Computed values

CdMg4ZnO6 in P1; r2SCAN meta-GGA (remark: doubtful: it includes the strain energy of another functional's geometry); mixing enthalpy with respect to R3 CdZn5O6 and R3 CdMg5O6: -2.527 meV atom⁻¹